crystal, symmetry, theory, CIELAB lightness L*, a* coordinate in CIELAB color space, color parameter b*, "CIE 1976 a,b chroma"
monoclinic Ag₅Zn₂Ga₄, C2/m, DFT-r2SCAN, 89, 0.00, -2, 2
tetragonal AgO (silver monoxide), P4₂/mmc, DFT-r2SCAN, 53, -9, -19, 21
tetragonal V₂CuGa, P4/mmm, DFT-r2SCAN, 78, -1, -2, 2
NbW4, C2/m, DFT-r2SCAN, 79, 2, 2, 3
tetragonal CaMgIn₂, P4/mmm, DFT-r2SCAN, 90, 0.00, 2, 2
tetragonal Y₂PtGa, P4/mmm, DFT-r2SCAN, 78, 3, 8, 8
monoclinic Ca₃InP, C2/m, r²SCAN+rVV10, 71, -3, 2, 3
orthorhombic RhZn₅, Immm, DFT-r2SCAN, 75, 0.00, -2, 2
bixbyite-type diuranium trinitride, -, DFT-r2SCAN, 60, 0.00, -7, 7
tetragonal Cu₃Al, I4/mmm, DFT-r2SCAN, 78, 30, 3, 30
rhombohedral AgCo₃Pd₂Se₈, R3m, DFT-r2SCAN, 75, 0.00, 3, 3
orthorhombic CaRuIn₄, Pmma, DFT-r2SCAN, 80, -1, 1, 2
C14 CaAl₂, P6₃/mmc, DFT-r2SCAN, 80, 1, -3, 3
tetragonal Ru₄Zn₃, I4/mmm, DFT-r2SCAN, 83, 0.00, -3, 3
Ag, Fm-3m, DFT-r2SCAN, 99, 0.00, 1, 1
MoCrNiRh, Pmmm, DFT-r2SCAN, 85, 0.00, -1, 1
tetragonal PaCo₃P, I4mm, DFT-r2SCAN, 82, -1, 0.00, 1
ScZrPt2Sn2, R3m, DFT-r2SCAN, 74, -3, -7, 7
tetragonal ordered Sr₀.₈Ca₀.₂Mg, P4/mmm, DFT-r2SCAN, 82, -5, 1, 5
tetragonal Mg₂AgBi, P4/mmm, DFT-r2SCAN, 83, 2, 1, 3
tetragonal BaMgZn₃, P4₂/mmc, DFT-r2SCAN, 83, -2, -1, 2
orthorhombic La₂GeSe, Pmmn, r²SCAN+rVV10, 64, 2, -1, 2
monoclinic AgBi₂, C2/m, r²SCAN+rVV10, 89, 0.00, 4, 4
orthorhombic Sc₆IrIn₅, Immm, DFT-r2SCAN, 75, 1, -1, 1